DFT results

Q: What does r2SCAN give for a missing Ge atom close to the GeO2/Ge(001) heterointerface (8.4 Å into the Ge from interface 2, at a site bonded to 4 Ge) (remark: one site in one model; shallow levels aren't counted)?
A: The defect charge stable across the Ge bandgap is -2 e.